compound, symmetry, system, method, remark, result
VNbTaC3, "P-6, No. 174", -, SCAN, -, density of states within about 0.4 eV of the Fermi energy 0.439 states/eV per atom
WNbSe4, "P-3m1, No. 164", "Ta replacing W, 1 out of 6", DFT-LDA, -, density of states within about 0.4 eV of the Fermi energy 0.513 states/eV per atom
Zr, "Fm-3m, No. 225", "neutral Zr self-interstitial, calculated in a cell of 27 atoms", GGA-PBE, -, density of states within about 0.4 eV of the Fermi energy 1.284 states/eV per atom
AlNiCoRu, "F-43m, No. 216", -, GGA-PBEsol, -, density of states within about 0.4 eV of the Fermi energy 1.210 states/eV per atom; spin polarisation of the electronic states near the Fermi level -13.54 %; largest on-site spin moment 0.970 Bohr magnetons
ordered Ta0.5Nb0.5Co3, "Amm2, No. 38", -, r²SCAN, "doubtful: the average over energy may be far from the value at the Fermi level itself, and can even change the other way", density of states within about 0.4 eV of the Fermi energy 0.938 states/eV per atom
SbTaS2Se2, "P-6m2, No. 187", -, PBE+D3(BJ), -, density of states within about 0.4 eV of the Fermi energy 0.550 states/eV per atom
trigonal Bi2Pt, "P31m, No. 157", "neutral vacant Bi site (site 2 of 3), calculated in a cell of 27 atoms", r²SCAN, -, density of states within about 0.4 eV of the Fermi energy 0.426 states/eV per atom
pyrite-type SiAs2, -, "Se replacing As, 1 out of 16", PBE+D3(BJ), -, density of states within about 0.4 eV of the Fermi energy 0.209 states/eV per atom
NbTi2TaO8, "Pmmm, No. 47", -, GGA-PBEsol, -, density of states within about 0.4 eV of the Fermi energy 0.528 states/eV per atom; spin polarisation of the electronic states near the Fermi level 13.75 %; largest on-site spin moment 0.167 Bohr magnetons
ordered W0.125Mo0.875N, "Cm, No. 8", -, GGA-PBE, -, density of states within about 0.4 eV of the Fermi energy 0.402 states/eV per atom
Ni5Pd, "C2/m, No. 12", "Co replacing Ni (next to 9 Ni and 3 Pd), 1 out of 30", GGA-PBEsol, -, density of states within about 0.4 eV of the Fermi energy 1.460 states/eV per atom; spin polarisation of the electronic states near the Fermi level -66.28 %; net spin magnetisation per cell 23.29 Bohr magnetons; largest on-site spin moment 1.903 Bohr magnetons
AuScSi, "P-6m2, No. 187", "Ti replacing Sc (site 1 of 2), doped with 12.5% titanium", GGA-PBEsol, -, density of states within about 0.4 eV of the Fermi energy 0.375 states/eV per atom
CuZrSiAs, "P4/nmm, No. 129", "neutral vacant Si site, calculated in a cell of 32 atoms", rev-vdW-DF2, -, density of states within about 0.4 eV of the Fermi energy 0.216 states/eV per atom
CoMnGe2, "P6/mmm, No. 191", "Ir replacing Co, 1 out of 9", GGA-PBE, -, density of states within about 0.4 eV of the Fermi energy 0.628 states/eV per atom; spin polarisation of the electronic states near the Fermi level 8.42 %; net spin magnetisation per cell 15.69 Bohr magnetons; largest on-site spin moment 1.945 Bohr magnetons
Ta2W3C2N3, P3m1, -, r²SCAN+rVV10, -, density of states within about 0.4 eV of the Fermi energy 0.161 states/eV per atom
LaSr3Si8, "R32, No. 155", -, optB88-vdW, doubtful, density of states within about 0.4 eV of the Fermi energy 0.352 states/eV per atom